Calculated properties

With r2SCAN + a Boltzmann size-effect model, we obtain for orthorhombic Nb3B4 (space group Immm) ((110) single crystal, in-plane transport perpendicular to [1-10], fully diffuse surface scattering (p = 0)) (remark: not checked against measurements; its bulk resistivity comes from a calculation that missed its lab check) a square-wire resistivity at 295 K (5 nm wide) of 34.8 μΩ cm, a square-wire resistivity at 295 K (10 nm wide) of 23.0 μΩ cm and a square-wire resistivity at 295 K (20 nm wide) of 16.9 μΩ cm.
With r2SCAN + a Boltzmann size-effect model, we obtain for HfAu3 (space group Pmmn) ((100) top surface, current in that plane and perpendicular to [001], single crystal with fully diffuse surfaces, with the a axis shorter than b) (remark: not checked against measurements; its bulk resistivity comes from a calculation that missed its lab check) a square-wire resistivity at 295 K (5 nm wide) of 29.9 μΩ cm, a square-wire resistivity at 295 K (10 nm wide) of 22.1 μΩ cm and a square-wire resistivity at 295 K (20 nm wide) of 18.1 μΩ cm.
Calculations on orthorhombic GaPtSc (space group Pnma) ((111) single crystal, in-plane transport perpendicular to [1-10], fully diffuse surface scattering (p = 0)) with r2SCAN + a Boltzmann size-effect model (remark: not checked against measurements; its bulk resistivity comes from a calculation that missed its lab check) yield a square-wire resistivity at 295 K (5 nm wide) of 83.7 μΩ cm, a square-wire resistivity at 295 K (10 nm wide) of 60.2 μΩ cm and a square-wire resistivity at 295 K (20 nm wide) of 48.8 μΩ cm.
Calculations on rhombohedral Sn4AuNi2 (space group R-3m) ((0001) single crystal, in-plane transport perpendicular to [11-20], fully diffuse surface scattering (p = 0)) with r2SCAN + a Boltzmann size-effect model (remark: not checked against measurements; its bulk resistivity comes from a calculation that missed its lab check) yield a square-wire resistivity at 295 K (5 nm wide) of 25.9 μΩ cm, a square-wire resistivity at 295 K (10 nm wide) of 17.1 μΩ cm and a square-wire resistivity at 295 K (20 nm wide) of 12.5 μΩ cm.
Calculations on α-WB (space group I41/amd) ((111) top surface, current in that plane and perpendicular to [1-10], single crystal with fully diffuse surfaces) with r2SCAN + a Boltzmann size-effect model (remark: not checked against measurements; its bulk resistivity comes from a calculation that missed its lab check) yield a square-wire resistivity at 295 K (5 nm wide) of 48.3 μΩ cm, a square-wire resistivity at 295 K (10 nm wide) of 33.0 μΩ cm and a square-wire resistivity at 295 K (20 nm wide) of 25.4 μΩ cm.
With r2SCAN + a Boltzmann size-effect model, we obtain for monoclinic Sn4Ni3 (space group C2/m) ((001) single crystal, in-plane transport perpendicular to [010], fully diffuse surface scattering (p = 0)) (remark: not checked against measurements; its bulk resistivity comes from a calculation that missed its lab check) a square-wire resistivity at 295 K (5 nm wide) of 75.1 μΩ cm, a square-wire resistivity at 295 K (10 nm wide) of 47.0 μΩ cm and a square-wire resistivity at 295 K (20 nm wide) of 32.9 μΩ cm.
With r2SCAN + a Boltzmann size-effect model, we obtain for orthorhombic Co2MoB4 (space group Immm) ((100) single crystal, in-plane transport perpendicular to [010], fully diffuse surface scattering (p = 0)) (remark: not checked against measurements; its bulk resistivity comes from a calculation that missed its lab check) a square-wire resistivity at 295 K (5 nm wide) of 65.3 μΩ cm, a square-wire resistivity at 295 K (10 nm wide) of 40.4 μΩ cm and a square-wire resistivity at 295 K (20 nm wide) of 27.6 μΩ cm.